single Ta atom on suspended single-layer 1T-HfS<sub>2</sub> with one V_S in the top face was studied in HSE06+rVV10 on r²SCAN+rVV10 geometries (remark: not checked against measurements), where its ΔE‡ for downward passage through the sheet, relative to the landing site on the upper face equals 2.45 eV and its activation energy for passing through the sheet from below, starting from the landing site equals 2.92 eV.
one Ti atom on free-standing monolayer 1H-WSe2 with one Se vacancy in the upper face was studied in r²SCAN+rVV10 (remark: not checked against measurements; from below, a trap on the path costs more to leave), where its ΔE‡ for downward passage through the sheet, relative to the landing site on the upper face equals 3.71 eV and its activation energy for passing through the sheet from below, starting from the landing site equals 0.78 eV.